Formula & Space group & Theory & Net moment [μB/atom] \\
\hline
CoF3 & C2/m & PBE+U & 0.00 \\
GdCr2GaGe & I4mm & DFT-r2SCAN & 1.43 \\
Ra3Ag2O4Br2 & I4/mmm & rev-vdW-DF2 & 0.00 \\
Ti5SiAs2 & Amm2 & DFT-r2SCAN & 0.00 \\
LiMoCl4 & P2/c & r²SCAN+rVV10 & 0.50 \\
Y2Rh3B3C2 & P4/nmm & r²SCAN+rVV10 & 0.00 \\
P2NH3I4 & P1 & PBE+D3 & 0.00 \\
Rb4Tl4ZnO5 & I-4 & r²SCAN+rVV10 & 0.00 \\